formula; space group; system; method; remark; result
SrTiPt₂In intermetallic; I4̄m2, No. 119; -; rSCAN; doubtful: it includes the strain energy of another functional's geometry; E_f -0.77 eV/atom
Hg₃Zn₅S₅Se₃; P3m1, No. 156; -; DFT-PBEsol; without LO-TO splitting; highest phonon wavenumber at q = 0 (without LO–TO splitting) 323 1/cm
Ga₃Al₂AsSb₄; Imm2, No. 44; +1.5% uniaxial strain along [010]; DFT-PBEsol; -; lowest ω_opt(Γ) (< 0 if imaginary) 44.82 1/cm
Ga₃B₂As₅; I4̄m2, No. 119; -; optB88-vdW; doubtful: it includes the strain energy of another functional's geometry; E_f -0.03 eV/atom
Ta3NbCo4Si4; P-43m; -; GAM; -; conduction-band effective mass 0.27 mₑ
HgTlAs3O6; R3; -; DFT (LDA); -; atomic volume 18.7 Å^3/atom
magnesium zinc oxide (MgZnO₂); R3m, No. 160; +3.6% biaxial strain in the (10-10) plane; MS-B86bl; -; atomic volume 12.7 Å^3/atom
magnesium zirconium oxide (MgZrO₃); R3c, No. 161; -; DFT (LDA); -; E_f -3.48 eV/atom